Computed values

CoNiCu6 (space group P4/mmm)
functional: PBEsol
density of states N(E) averaged over approximately EF ± 0.2 eV: 0.852 states/eV per atom
near-EF spin polarization: -54.90 %
maximum local spin moment: 1.375 μ_B

CoTi₂ (space group I4/mcm)
functional: MS-B86bl
density of states N(E) averaged over approximately EF ± 0.2 eV: 1.166 states/eV per atom

Tl₃Cs₂I₂Br₃ (space group C2/m)
functional: r2SCAN
direction-averaged hole mass mh (harmonic mean): 0.893 mₑ

CdGaPTe (space group R3m)
functional: LDA
density of states N(E) averaged over approximately EF ± 0.2 eV: 0.070 states/eV per atom

Ta3Cr5 (space group Cmmm), +3% uniaxial strain along [010]
functional: PET-OMAD-S (machine-learned potential)
E_strained − E_unstrained: 5.932 meV atom⁻¹
uniaxial stress σ (positive in tension): 4.761 GPa

GaHg₂CuS₄ (space group I4̄2m)
functional: r2SCAN
lowest zone-center optical phonon frequency (negative if imaginary): 37.34 cm⁻¹

ordered In₀.₅Al₀.₅Se (space group I4̄2d)
functional: PBEsol
calculated electronic band gap: 1.1 eV

Pd₂La₈Se₂S₃O (space group C2/m), at 4.5 GPa
functional: r2SCAN
volume per atom: 25 Å³ per atom